Simulation summary

1. YNi2In (R-3m): DFT-PBEsol K0 78 GPa
2. AgSc2In (Pmmm): HSE12s K0 79 GPa
3. Rh₂B (Pnnm, #58): DFT-PBEsol K0 263 GPa
4. CdMgSSe (P4/mmm, #123): PET-MAD-S 1.6 (machine-learned potential) K0 72 GPa
5. Pd₂LaBaSb₂ (P3̄m1, #164): PET-MAD-S 1.6 (machine-learned potential) K0 64 GPa
6. K₃RbFr₂H₆ (Cm, #8): PET-MAD-S 1.6 (machine-learned potential) K0 14 GPa
7. Cd₅Pt (P6̄m2, #187): PET-OMat-S (machine-learned potential) K0 52 GPa
8. CGeSi8 (R3m): PET-MAD-S 1.6 (machine-learned potential) K0 97 GPa
9. RhKCs₂Cl₆ (Fm3̄m, #225): PET-MAD-S 1.6 (machine-learned potential) K0 21 GPa
10. Zn₃S₂Te (I4̄m2, #119): DFT-PBEsol K0 68 GPa
11. InBa₃O (Pm3̄m, #221): SevenNet-0 (machine-learned potential) K0 42 GPa
12. Sn2SiGeO8 (I-4m2): DFT-PBEsol K0 197 GPa
13. Al₅NiY₃ (P6̄2m, #189): SevenNet-0 (machine-learned potential) K0 77 GPa
14. Cd₃Hg₂MgS₃Te₃ (P31m, #157): DFT (LDA) K0 52 GPa
15. Y2ZnAl (Amm2): DFT-PBEsol K0 63 GPa
16. HgSnS₂ (P3̄m1, #164): DFT-PBEsol K0 24 GPa
17. Hg₆S₂Te₃Se (Cm, #8): DFT-PBEsol K0 47 GPa
18. CuPdLa₂Ge₂ (P6̄m2, #187): DFT-HSE06 K0 84 GPa
19. MgBe2Se2S (Cc): DFT-PBEsol K0 71 GPa
20. Cu₂ZrSi₂ (I4/mmm, #139): DFT-PBEsol K0 158 GPa
21. Sn₂VTa (Imm2, #44): DFT-PBEsol K0 127 GPa
22. Sr2CaAl3 (P4/mmm): SevenNet-0 (machine-learned potential) K0 28 GPa
23. TlNbO4 (P2/c): DFT-PBEsol K0 143 GPa
24. ZnAgPO₄ (I4̄, #82): DFT-PBEsol K0 81 GPa